Computed values

We ran MACE-MPA-0+D3(BJ) (machine-learned potential) on the (10-10) surface of wurtzite GaN in P63mc (11.0 Å film) and found that its specific surface energy is 1.90 J m⁻².
We ran DFT (PBEsol) on a (010)-oriented TaNbB2 surface in #38 (slab thickness = 6.5 Å) and found that its specific surface energy is 4.33 J m⁻².
When the (001) surface of Co2NiCu2 in Immm (18.6 Å film) is calculated with DFT-LDA (remark: doubtful: it includes the strain energy of another functional's geometry), the specific surface energy is 3.88 J m⁻².
We ran MEAM (force field) on the (111) surface of L12 Ni3Fe in Pm-3m (4.0 Å film) and found that its specific surface energy is 1.92 J m⁻².
We ran r2SCAN meta-GGA on a (110)-oriented Ti2CN surface in #123 (slab thickness = 4.2 Å) (remark: doubtful: it includes the strain energy of another functional's geometry) and found that its specific surface energy is 1.69 J m⁻².
As measured, Ta (Im-3m) has a mean surface energy of 2.5 J/m² (solid-vapor, at the melting point). We ran ADP (force field) on a (111)-oriented Ta surface in #229 (slab thickness = 3.8 Å) and found that its specific surface energy is 3.49 J m⁻².
We ran r2SCAN meta-GGA on a (100)-oriented CoFe surface in #65 (slab thickness = 5.6 Å) (remark: doubtful: it includes the strain energy of another functional's geometry) and found that its specific surface energy is 2.72 J m⁻².
In experiments on Co (Fm-3m), the mean surface energy is 1.95 J/m² (solid at melting point). We ran DFT (PBEsol) on a (110)-oriented β-Co surface (slab thickness = 7.4 Å) and found that its specific surface energy is 2.90 J m⁻².
We ran DFT-LDA on the (001) surface of WMo in P21/m (20.7 Å film) (remark: doubtful: it includes the strain energy of another functional's geometry) and found that its specific surface energy is 3.40 J m⁻².
We ran DFT (PBEsol) on a (100)-oriented ZrCuSi2 surface in #129 (slab thickness = 3.7 Å) and found that its specific surface energy is 1.92 J m⁻².
When a (100)-oriented Ca2Au2Pb surface in #127 (slab thickness = 11.9 Å) is calculated with PET-OMAD-S (machine-learned potential), the specific surface energy is 0.78 J m⁻².
We ran DFT-LDA on a (11-20)-oriented TaMoC2 surface in #187 (slab thickness = 7.3 Å) and found that its specific surface energy is 3.49 J m⁻².